Calculated properties

## hydrogen incorporated interstitially at the boundary between (131) twins in the C54 phase of TiSi$_{2}$, 1.37 solute atoms per square nanometre, a-axis shortest, c-axis longest
r²SCAN results
min. H-Ti interatomic distance, d$_{min}$: 1.88 Å
min. H-Si interatomic distance, d$_{min}$: 2.04 Å
net Bader charge of the H solute atom: -0.54 e
Δδ$_{n}$ (normal expansion, relative to clean GB): 0.03 Å

## TiSi (space group Pnma, #62), H at a vacancy trap on the Ti sublattice, H coordinated by 3 Ti and 4 Si
r²SCAN results
closest H-Ti contact: 1.95 Å
closest H-Si contact: 2.37 Å
distance from H to the nearest ideal Ti lattice site (vacant): 1.96 Å

## Ti2N (space group P42/mnm), H migration by the interstitial mechanism, at the highest saddle for diffusion along [001], H next to 6 Ti
r²SCAN results
closest H-Ti contact: 1.88 Å
distance between the H atom and the closest Ti site of the perfect lattice: 1.78 Å
jump length λ of the hydrogen atom: 1.51 Å